{"compound": "gaseous SbH2(OiPr)", "system": "name: dihydrido(isopropoxo)antimony", "method": "ωB97M-V//ωB97X-D3(BJ)", "remark": "not checked against measurements; the ion is at best metastable", "adiabatic IE [eV]": 8.76}
{"compound": "gaseous ZrFCl3", "system": "name: trichlorofluorozirconium", "method": "CCSD(T)//ωB97X-D3(BJ)", "remark": "not checked against measurements", "adiabatic IE [eV]": 11.47, "vertical EA [eV]": 0.63, "EA_ad [eV]": 1.36, "vertical detachment energy (VDE) of the anion [eV]": 2.17}
{"compound": "gaseous Mo(C2H4)(CO)2", "system": "name: dicarbonyl(ethylene)molybdenum", "method": "r2SCAN-D4//ωB97X-D3(BJ)", "remark": "not checked against measurements; a ground state's spin is unsure", "adiabatic IE [eV]": 7.30}
{"compound": "gaseous CF2I", "system": "name: difluoroiodomethyl radical", "method": "CCSD(T)//ωB97X-D3(BJ)", "adiabatic IE [eV]": 8.07}
{"compound": "gaseous AlCl2", "system": "name: aluminium dichloride", "method": "PBE0-D3(BJ)//ωB97X-D3(BJ)", "adiabatic IE [eV]": 7.94}
{"compound": "gaseous Co(tmeda)", "system": "name: (tetramethylethylenediamine)cobalt", "method": "ωB97M-V//ωB97X-D3(BJ)", "remark": "not checked against measurements; a ground state's spin is unsure", "adiabatic IE [eV]": 4.28, "electron affinity (adiabatic, anion in loosely held pieces) [eV]": 0.16}
{"compound": "gaseous CoOI2", "system": "name: diiodooxocobalt", "method": "PBE0-D3(BJ)//ωB97X-D3(BJ)", "remark": "not checked against measurements; a ground state's spin is unsure; an electronic state is unsure", "adiabatic ionization potential with rearrangement of the cation [eV]": 8.38, "EA_ad [eV]": 4.43}
{"compound": "gaseous CCl", "system": "name: chloromethylidyne radical", "method": "PBE0-D3(BJ)//ωB97X-D3(BJ)", "adiabatic IE [eV]": 9.07}
{"compound": "gaseous Si(NEtMe)(OMe)", "system": "name: (ethylmethylamido)(methoxo)silicon", "method": "ωB97M-V//ωB97X-D3(BJ)", "remark": "not checked against measurements", "adiabatic IE [eV]": 7.97}
{"compound": "gaseous C2F6", "system": "name: hexafluoroethane", "method": "r2SCAN-D4//ωB97X-D3(BJ)", "adiabatic IE [eV]": 11.92}
{"compound": "gaseous CoOCl", "system": "name: chlorooxocobalt", "method": "B2GP-PLYP-D3(BJ)//ωB97X-D3(BJ)", "remark": "not checked against measurements; the double hybrid and the other functionals disagree; a ground state's spin is unsure; spin-contaminated; an electronic state is unsure", "adiabatic IE [eV]": 12.20}
{"compound": "gaseous Ta(NtBu)", "system": "name: (tert-butylimido)tantalum", "method": "ωB97M-V//ωB97X-D3(BJ)", "remark": "not checked against measurements; a ground state's spin is unsure; spin-contaminated", "adiabatic IE [eV]": 6.89}
{"compound": "gaseous CBrI3", "system": "name: bromotriiodomethane", "method": "B2GP-PLYP-D3(BJ)//ωB97X-D3(BJ)", "remark": "not checked against measurements", "adiabatic ionization potential with rearrangement of the cation [eV]": 8.95, "vertical EA [eV]": 1.44, "EA_ad [eV]": 1.95, "vertical detachment energy (VDE) of the anion [eV]": 2.57}
{"compound": "gaseous C7H21O4Si4 (SMILES C[Si]1O[Si](C)(C)O[Si](C)(C)O[Si](C)(C)O1)", "method": "ωB97M-V//ωB97X-D3(BJ)", "remark": "not checked against measurements", "adiabatic IE [eV]": 5.41}
{"compound": "gaseous Ni(acac)2", "system": "name: bis(acetylacetonato)nickel", "method": "B2GP-PLYP-D3(BJ)//ωB97X-D3(BJ)", "remark": "not checked against measurements; a ground state's spin is unsure", "adiabatic IE [eV]": 7.92}
{"compound": "gaseous GaHBr2", "system": "name: dibromohydridogallium", "method": "PBE0-D3(BJ)//ωB97X-D3(BJ)", "remark": "not checked against measurements", "adiabatic IE [eV]": 9.99, "vertical EA [eV]": 0.32, "EA_ad [eV]": 1.44, "vertical detachment energy (VDE) of the anion [eV]": 2.55}
{"compound": "gaseous Mo(CO)2(NO)", "system": "name: dicarbonyl(nitrosyl)molybdenum", "method": "B2GP-PLYP-D3(BJ)//ωB97X-D3(BJ)", "remark": "not checked against measurements; spin-contaminated", "adiabatic IE [eV]": 6.04}
{"compound": "gaseous Ru(EtCp)Et(CO)2", "system": "name: dicarbonyl(ethyl)(ethylcyclopentadienyl)ruthenium", "method": "B2GP-PLYP-D3(BJ)//ωB97X-D3(BJ)", "remark": "not checked against measurements", "adiabatic IE [eV]": 7.62, "EA_ad [eV]": 0.11, "vertical detachment energy (VDE) of the anion [eV]": 0.98}
{"compound": "gaseous [GaBr3]2", "system": "name: gallium tribromide dimer", "method": "PBE0-D3(BJ)//ωB97X-D3(BJ)", "remark": "not checked against measurements", "adiabatic IE [eV]": 9.37, "vertical EA [eV]": 1.17, "EA_ad (rearranged anion structure) [eV]": 2.51, "vertical electron detachment energy of the rearranged anion [eV]": 4.67}
{"compound": "gaseous IrO2Br2", "system": "name: dibromodioxoiridium", "method": "ωB97M-V//ωB97X-D3(BJ)", "remark": "not checked against measurements; unsure, as CCSD(T) disagrees", "adiabatic IE [eV]": 9.67, "EA_ad [eV]": 4.23}
{"compound": "gaseous CH3CH2CHOH", "method": "ωB97M-V//ωB97X-D3(BJ)", "remark": "not checked against measurements", "adiabatic IE [eV]": 6.43}
{"compound": "gaseous ScMe", "system": "name: methylscandium", "method": "ωB97M-V//ωB97X-D3(BJ)", "remark": "not checked against measurements; spin-contaminated", "adiabatic IE [eV]": 6.12, "vertical EA [eV]": 0.43, "EA_ad [eV]": 0.56, "vertical detachment energy (VDE) of the anion [eV]": 0.66}
{"compound": "gaseous La(SH)", "system": "name: (sulfanyl)lanthanum", "method": "B2GP-PLYP-D3(BJ)//ωB97X-D3(BJ)", "remark": "not checked against measurements", "adiabatic IE [eV]": 5.67}
{"compound": "gaseous RhOBr", "system": "name: bromooxorhodium", "method": "CCSD(T)//ωB97X-D3(BJ)", "remark": "not checked against measurements; a ground state's spin is unsure", "adiabatic IE [eV]": 9.76}